| formula | symmetry | functional | largest persistent d-electron local moment in the paramagnet [μB] | largest unscreened (instantaneous) d-shell local moment [μB] |
|---|---|---|---|---|
| MnRe3Au4Ga8 | Fmm2 | PBEsol+DMFT | 3.141 | 3.367 |